Computed values

According to PBE, AlFe7 in Im-3m has an E_f of -0.08 eV atom⁻¹.